Calculated properties

an unsupported 2-cation-layer (001) slab cleaved from ferroelectric o-Hf₀.₅Zr₀.₅O₂ (Pca21) (polarization along the c axis, alternating Hf/Zr layers, OH⁻ added to the positive side and H⁺ to the negative side, 1 of each per 26 Å² surface cell) was studied in r2SCAN+rVV10 (remark: not checked against measurements; it may have no barrier to the lower form; only metastable), where its surface energy (mean of both faces, relative to the crystal and free H2O at 0 K) equals 1.34 J/m2, its energy relative to the bulk monoclinic (P21/c) phase and free H2O at 0 K equals 1149.0 meV per cation and its energy above the lowest structure found for this film equals 10 meV per cation. Within one-shot HSE06 on r2SCAN+rVV10 orbitals and geometries, a free-standing (111) film of 5 cation layers cut from polar orthorhombic (Pca21) HfO2 (polar axis c, with 2 H2O taken up on each face and 1 × (H⁺ taken off on the positive face and H⁺ added on the negative face) per 45 Å² cell) (remark: not checked against measurements) is found to have a surface energy (mean of both faces, relative to the crystal and free H2O at 0 K) of 0.37 J/m2, an energy relative to the bulk monoclinic (P21/c) phase and free H2O at 0 K of 175.7 meV per cation, an energy of the crystal that it was cut from relative to the bulk monoclinic (P21/c) phase of 71.9 meV per cation and an energy change from the bare film (per cell, taking up H2O, negative if favorable) of -5.530 eV. a free-standing ZrO₂ slab (parent phase: monoclinic P21/c, orientation: (1̄11), cation layers: 5) (2 O removed per 44 Å² of each surface, with 2 F added in place of each) was studied in PBEsol on r2SCAN+rVV10 geometries (remark: not checked against measurements), where its surface energy (mean of both faces, relative to the crystal and free HF and H2O at 0 K) equals -0.25 J/m2, its energy relative to the bulk monoclinic (P21/c) phase and free HF and H2O at 0 K equals -70.4 meV per cation, its energy change from the bare film (per O replaced by 2 F, taking up HF and giving off H2O, negative if favorable) equals -1.850 eV and its magnitude of the difference between its faces' vacuum levels equals 0.72 eV.